With r2SCAN on HSE06 geometries, we obtain for the Sc–Mn complex (ScGa–MnGa) in wurtzite GaN (P6_3mc) (charge -1, spin 5/2, about Cs symmetry, nucleus: Ga with 4 N at 1.91 to 1.97 Å, 3.17 Å from the atom with the most spin) a ⁶⁹Ga quadrupole coupling constant of -12.3 MHz and an integrated spin magnetization in the atom's Voronoi volume of 0.009 electrons.